First-principles data

Crystal	Space group	System	Theory	Average outward displacement of the defect's nearest neighbors [Å]	Largest host-atom relaxation distance [Å]
GaAl$_3$O$_6$	R3	neutral V$_{Al}$ (site 2 of 3), cell size N$_{atoms}$ = 40	GGA-PBE	0.189	0.252
Zr$_2$GeSiO$_8$	I$\bar{4}$	neutral V$_{O}$ (next to 1 Si), cell size N$_{atoms}$ = 24	DFT-LDA	-0.190	0.191
Bi$_4$S$_3$Te$_3$	P$\bar{1}$	neutral V$_{Bi}$ (site 1 of 2), cell size N$_{atoms}$ = 30	PBE+D3(BJ)	0.019	0.389
MgCdZn$_2$O$_4$	P3m1	neutral Zn$_{Cd}$, cell size N$_{atoms}$ = 32	GGA-PBEsol	-0.175	0.217
cubic sodium wolframate	-	neutral Na$_{W}$, cell size N$_{atoms}$ = 56	GGA-PBEsol	0.370	0.370
Hf3ZrO8	Amm2	neutral O vacancy (site 3 of 6), 24-atom cell	GGA-PBEsol	-0.066	0.083
Zn$_2$SnGeO$_6$	R3	neutral Ge$_{Zn}$ (site 2 of 2), cell size N$_{atoms}$ = 40	GGA-PBE	0.131	0.132
rhombohedral perovskite AlLaO$_3$	-	neutral V$_{Al}$, cell size N$_{atoms}$ = 40	GGA-PBEsol	0.089	0.130
BiSbSeTe$_2$	R3m	neutral Sb$_{Bi}$, +2.4% biaxial strain in the (0001) plane, 35-atom supercell	PBE+D3(BJ)	-0.048	0.080
ZrSnSe$_4$	P$\bar{3}$m1	neutral Sn$_{Zr}$, cell size N$_{atoms}$ = 24	PBE+D3(BJ)	0.045	0.046
cubic Sr₃AsBr₃	No. 221	neutral As vacancy, 28-atom cell	r²SCAN	0.073	0.073
GaAl$_3$P$_2$As$_2$	Pm	neutral P$_{Al}$ (site 3 of 3), cell size N$_{atoms}$ = 32	GGA-PBE	0.056	0.137